{"formula": "B2 HfPt", "xc": "PBE", "density [g/cm³]": 16.73, "cohesive energy [eV/atom]": 6.92, "states at Fermi level [per eV per atom]": 0.78}
{"formula": "Pt2Si3", "sg": "P63/mmc", "xc": "r2SCAN", "density [g/cm³]": 9.91, "energy above competing phases [meV/atom]": 17, "cohesive energy [eV/atom]": 5.61, "states at Fermi level [per eV per atom]": 0.24}
{"formula": "Li2BaP2O7", "sg": "Cmm2", "xc": "r2SCAN", "density [g/cm³]": 3.78, "energy above competing phases [meV/atom]": 101, "cohesive energy [eV/atom]": 5.32}
{"formula": "MgZn2P2", "sg": "P-3m1", "xc": "r2SCAN+rVV10", "density [g/cm³]": 4.21, "energy above competing phases [meV/atom]": -36, "cohesive energy [eV/atom]": 2.94}